Calculated properties

Crystal, Space group, System, Theory, Remark, Substitution energy [eV]
In2Se6Zn3, "R3, #146", "mercury-for-indium substitution (HgIn) (site 2 of 2), 1 in 6", HSE06 hybrid DFT, doubtful: it includes the strain energy of another functional's geometry, 2.22
rocksalt tin telluride, -, "tungsten-for-tin substitution (WSn), 1 in 16", DFT (PBEsol), doubtful, 3.67
BaNiO2, "Cmcm, #63", "indium-for-nickel substitution (InNi), 1 in 8", HSE06 hybrid DFT, doubtful: it includes the strain energy of another functional's geometry, 2.34
MgCd2HgSe4, I-42m, "Bi substituting for Mg, 1 in 4", r2SCAN meta-GGA, -, 3.69